{"compound": "zinc-blende gallium arsenide", "space_group": "F-43m", "system": "point defect Au_Ga, charge 0, spin 1, about C3v symmetry, nucleus: As with 3 Ga at 2.42 to 2.43 Å and 1 Au at 2.47 Å, 2.47 Å from the atom with the most spin", "method": "HSE06 hybrid DFT", "remark": "the ground state is unsure; sensitive to the k-mesh; rough, as it's sensitive to the k-mesh; the isotropic part lacks core polarization; in a test radical the isotropic part was over 25% off the all-electron value", "isotropic ⁷⁵As hyperfine coupling a [MHz]": -23.8, "axial ⁷⁵As hyperfine coupling b (A∥ = a + 2b) [MHz]": -5.22}